Computed values

reaction MoI* + H* → Mo* + HI* on Mo/N-terminated β-Mo2N(001) by optB88-vdW//rev-vdW-DF2 (remark: this method puts whole depositions too far uphill) -> reaction energy (each species adsorbed separately) 2.19 eV
amorphous Si$_3$N$_4$ surface with 4.3 NH$_2$ nm⁻² and 4.3 NH nm⁻², reaction [C2H3O2]* + Ru(chd)(CO)3 → [C2H3O2]Ru(chd)(CO)2* + CO (Ru(chd)(CO)3 = tricarbonyl(1,3-cyclohexadiene)ruthenium) at a full inhibitor layer of acetic acid (bound by AcOH + NH2* → C2H3O2* + NH3; 4.3 per nm²), less one molecule per cell,, 1.16 nm² cell by ωB97M-V//r²SCAN+rVV10 (remark: not checked against measurements; its edge-sharing tetrahedra may be unusually reactive; one patch of a glass that a learned potential made; the slab has a lower form) -> reaction energy (from the separated reactants to the adsorbed products) 0.43 eV